Calculated properties

[DFT (PBEsol)] Ti2NiAg in Fm-3m: volume = 15.0 Å³ per atom